Computed values

compound & symmetry & theory & remark & result & experiment \\
\hline
rock-salt InSe & #225 & r²SCAN & - & mass per unit volume 6.39 g/cm³; energy above the lowest-energy combination of other phases 133 meV atom⁻¹; crystal binding energy relative to isolated atoms 3.01 eV atom⁻¹; total DOS at the Fermi energy 0.51 per eV per atom & InSe (phase not stated): density = 5.55 g/cm³ \\
cubic MnCo$_3$(111) surface & #225 & r²SCAN & - & E$_{surf}$ 2.38 J/m^2 & - \\
orthorhombic HoCuO$_3$ & #57 & r2SCAN+U & 4f levels left out & theoretical band-gap energy 1.27 eV & - \\
hexagonal Sc$_3$Os$_3$Ge$_2$B(10$\bar{1}$0) surface & #189 & r²SCAN & - & work function Φ 4.04 eV & - \\
NbVB2 & Amm2 & r²SCAN & - & bulk modulus K 275 GPa & - \\
Si3P4 & C2/m & HSE06 & - & volume 21.9 Å^3/atom & - \\
tetragonal Th$_6$Ni$_5$Bi$_8$ & #82 & r²SCAN & - & magnetic moment per atom 0.00 μB/atom & - \\
orthorhombic ScGaAl$_2$O$_6$ & #33 & HSE06 & - & theoretical band-gap energy 6.02 eV & - \\